Ac₂AsH₃ (C2/m, No. 12) / r²SCAN / electron DOS effective mass 0.76 m0 / effective density of states in the conduction band at 300 K 1.7e+19 per cm³ / ΔE to next CB 0.51 eV / mh* 1.0 m0 / density-of-states mass md* for holes 1.7 m0 / valence band effective density of states Nv at 300 K 5.8e+19 per cm³